Calculated properties

Crystal & Symmetry & Case & Functional & Remark & Result \\
\hline
beta1-NiZn & - & -2.4% biaxial strain in the (001) plane & PBEsol & - & D(E) averaged from about 0.2 eV below to about 0.2 eV above E$_{F}$ 0.351 states/eV per atom; average band velocity magnitude at E$_{F}$ 6.843 10⁵ m/s \\
NiAs-type molybdenum mononitride & P6$_{3}$/mmc, #194 & +1.6% biaxial strain in the (11-20) plane, other dimensions held & PBE & - & D(E) averaged from about 0.2 eV below to about 0.2 eV above E$_{F}$ 0.491 states/eV per atom; average band velocity magnitude at E$_{F}$ 6.729 10⁵ m/s \\
Co$_{3}$Ni$_{4}$Cu & P3m1, #156 & - & PBEsol & - & D(E) averaged from about 0.2 eV below to about 0.2 eV above E$_{F}$ 1.132 states/eV per atom; spin polarisation near the Fermi level -71.40 %; maximum local spin moment 1.684 Bohr magnetons \\
ZnSbBiO & P4/nmm & at 3 GPa & PBEsol & - & D(E) averaged from about 0.2 eV below to about 0.2 eV above E$_{F}$ 0.279 states/eV per atom \\
LiAgIn2 & F-43m & - & LDA & - & D(E) averaged from about 0.2 eV below to about 0.2 eV above E$_{F}$ 0.273 states/eV per atom; average band velocity magnitude at E$_{F}$ 11.01 10⁵ m/s \\
Hf$_{2}$NbMoN$_{4}$ & P$\bar{6}$m2, #187 & - & PBEsol & - & D(E) averaged from about 0.2 eV below to about 0.2 eV above E$_{F}$ 0.425 states/eV per atom \\
Ta$_{3}$Zr$_{2}$NbN$_{3}$ & Cm, #8 & - & PBEsol & - & D(E) averaged from about 0.2 eV below to about 0.2 eV above E$_{F}$ 0.316 states/eV per atom \\
RhAuPb$_{4}$ & I422, #97 & - & LDA & - & D(E) averaged from about 0.2 eV below to about 0.2 eV above E$_{F}$ 0.544 states/eV per atom \\
TiMoN2 & P63/mmc & -2% biaxial strain in the (0001) plane & PBEsol & - & D(E) averaged from about 0.2 eV below to about 0.2 eV above E$_{F}$ 0.564 states/eV per atom; total energy per atom referenced to zero strain 18.14 meV/atom; average in-plane stress (σ$_{xx}$ + σ$_{yy}$)/2 (tensile > 0) -15.27 GPa \\
InSbTeSe & Ima2 & - & LDA & - & D(E) averaged from about 0.2 eV below to about 0.2 eV above E$_{F}$ 0.341 states/eV per atom \\
SrPb$_{3}$ & Pm$\bar{3}$m, #221 & -3% biaxial strain in the (001) plane & LAK & doubtful & D(E) averaged from about 0.2 eV below to about 0.2 eV above E$_{F}$ 0.465 states/eV per atom; average band velocity magnitude at E$_{F}$ 5.136 10⁵ m/s; total energy per atom referenced to zero strain 10.53 meV/atom \\
TbCuIn & P$\bar{6}$2m, #189 & -2.25% biaxial strain in the (0001) plane & PBEsol & - & D(E) averaged from about 0.2 eV below to about 0.2 eV above E$_{F}$ 2.888 states/eV per atom; spin polarisation near the Fermi level -78.79 %; maximum local spin moment 5.911 Bohr magnetons; average in-plane stress (σ$_{xx}$ + σ$_{yy}$)/2 (tensile > 0) -1.465 GPa \\
InAs & P4/mmm & - & PBE+SOC & doubtful & D(E) averaged from about 0.2 eV below to about 0.2 eV above E$_{F}$ 0.449 states/eV per atom; average band velocity magnitude at E$_{F}$ 11.71 10⁵ m/s \\
NbMo & Cmm2, #35 & -1.5% biaxial strain in the (001) plane & r2SCAN & - & D(E) averaged from about 0.2 eV below to about 0.2 eV above E$_{F}$ 0.634 states/eV per atom; total energy per atom referenced to zero strain 7.823 meV/atom; average in-plane stress (σ$_{xx}$ + σ$_{yy}$)/2 (tensile > 0) -4.847 GPa \\
Ba$_{3}$Al$_{2}$Si$_{2}$ & Immm, #71 & +1% biaxial strain in the (001) plane, other dimensions held & r2SCAN & - & D(E) averaged from about 0.2 eV below to about 0.2 eV above E$_{F}$ 0.383 states/eV per atom; total energy per atom referenced to zero strain 1.605 meV/atom; average in-plane stress (σ$_{xx}$ + σ$_{yy}$)/2 (tensile > 0) 0.912 GPa \\
TiMoVN$_{3}$ & Imm2, #44 & at 9 GPa & WC & - & D(E) averaged from about 0.2 eV below to about 0.2 eV above E$_{F}$ 0.611 states/eV per atom \\